DFT results

DyCoGe [Pnma] by r2SCAN → absolute value of the nuclear quadrupole coupling constant of germanium 19.9 MHz, Ge NQR frequency ν_NQR (highest line) 3.23 MHz